DFT results

- amorphous In-Zn oxide (In:Zn = 2:1), O atom (bonded to 2 In and 1 Zn at 2.03 to 2.13 Å), defect-free, quenched sample 8: LAK on r2SCAN geometries (remark: such values missed their lab check; a learned potential made the glass) ¹⁷O quadrupolar coupling constant C_Q -4.11 MHz
- aqueous Sn-O scission with F⁻ as the etching species (Sn(OH)F2-OSn(OH)3 cluster for SnO2), 3 further explicit waters, etchant at 1 mol/L, a path on which the metal first binds the new group: r2SCAN-D4/SMD//B3LYP-D4 (remark: this method missed its lab check; the vibrations don't confirm a saddle; includes the metal's uptake of water; the metal may hold too few waters; forms with a further bridge, which can be much lower, were left out) first transition-state free energy with respect to infinitely separated reactants (tin–fluorine bond formation and hydrogen transfer, 25 °C) -110.5 kJ mol⁻¹